DFT results

Calculations on the reaction Mo(cht)(CO)3 → Mo(cht)(CO)2* + CO (Mo(cht)(CO)3 = tricarbonyl(cycloheptatriene)molybdenum) at a full inhibitor layer of butylphosphonic acid (bound by BuPO3H2 + OH* → PC4H10O3* + H2O; 3.4 per nm²) on a-SiO₂ with an OH site density of 4.1 sites/nm² (surface cell area 1.45 nm²) with ωB97M-V//r2SCAN+rVV10 (remark: not checked against measurements; from a constrained structure, not a true saddle; one patch of a glass that a learned potential made; the slab has a lower form) yield a ΔE‡ relative to the separated reactants of 2.48 eV, an activation barrier from the adsorbed state of 3.30 eV and a TS energy on the inhibited surface relative to that on the uninhibited surface, each at its best site of 2.13 eV.

With RPBE//r2SCAN+rVV10, we obtain for the reaction Mn* + Cl* + Hacac(g) → Mn(acac)* + HCl(g) at a top Mn atom (originally bonded to 5 Cl) on MnCl₂ (101̄4) (1.58 nm² supercell) (remark: not checked against measurements) a reaction energy of the ligand's uptake of 0.74 eV.

With transition-state theory on r2SCAN+rVV10, we obtain for MoCl5 adsorbed on a full inhibitor layer of butylamine (bound by BuNH2 → C4H10N* + ½ H2; 5.9 per nm²), less one molecule per cell, on bare Mo(110) (1.54 nm² cell) (remark: not checked against measurements; it binds more strongly between the inhibitors; the adsorbed precursor is ionized, so this holds only at about one per cell; with estimated vibrations) an Arrhenius activation energy of molecular desorption at 400 °C of 1.85 eV, a log10 of the prefactor of molecular desorption in s⁻¹ at 400 °C of 16.8, a 250 °C rate constant for desorption as the intact molecule, as log10(k/s⁻¹) of -1.0, a 400 °C rate constant for desorption as the intact molecule, as log10(k/s⁻¹) of 3.0 and a 550 °C rate constant for desorption as the intact molecule, as log10(k/s⁻¹) of 5.5.

Calculations on CoCp2 adsorbed on bare monoclinic ZrO2(-111) (molecularly adsorbed at 0.75 per nm²) with rev-vdW-DF2//r2SCAN+rVV10 (remark: not checked against measurements) yield an Ead (negative values indicate attraction to the surface) of -0.90 eV.